Calculated properties

Task: estimate the DFT (r2SCAN) result for K₂NiP (Cmcm).
Answer: density 2.74 g cm⁻³, cohesive energy of the solid 2.77 eV atom⁻¹ and DOS(EF) 0.267 per eV per atom

Q: What does DFT (r2SCAN) give for CuGaAl (R3̄m)?
A: The density is 5.66 g cm⁻³, the ΔE vs. competing phases is 4 meV/atom, the cohesive energy of the solid is 3.60 eV atom⁻¹ and the DOS(EF) is 0.27 per eV per atom.

Task: estimate the DFT (r2SCAN) result for ReMnRh₂ (P4/mmm).
Answer: density 13.23 g cm⁻³, ΔE vs. competing phases 30 meV/atom, cohesive energy of the solid 5.70 eV atom⁻¹ and DOS(EF) 0.55 per eV per atom

Q: What does r²SCAN+rVV10 give for TlOCl (P4/nmm)?
A: The density is 8.37 g cm⁻³, the ΔE vs. competing phases is 71 meV/atom, the cohesive energy of the solid is 2.99 eV atom⁻¹ and the DOS(EF) is 0.07 per eV per atom.